Simulation summary

DFT-HSE06 gives RbK(IO3)2 [R3] a theoretical band gap of 5.66 eV.

DFT-r2SCAN gives SmPaN2 [R-3m] (remark: 4f levels left out) a theoretical band gap of 0.00 eV.

DFT-PBEsol gives Ti3AlB4 [P-6m2] a phonon-limited resistivity at 300 K along the best direction of 12.03 μΩ cm, a ratio of the highest to the lowest resistivity by direction of 2.77 and a resistivity at 300 K of a square wire 8 nm wide of 24.1 μΩ cm.

DFT-PBE predicts that In6Te4Se5 [Cm] has a net magnetic moment of 0.00 μB/atom.